compound; case; method; remark; stable charge across the gap of In0.5Ga0.5As [e]
Ga vacancy near the Al2O3/In0.5Ga0.5As(001) (As-terminated) interface; In0.5Ga0.5As side of interface 2, 5.4 Å in, lower (001) face of In0.5Ga0.5As with As termination against Al2O3, 4 As first neighbours; r²SCAN; "one site in one model; shallow levels aren't counted; the defect moves or rebonds away from this site"; 1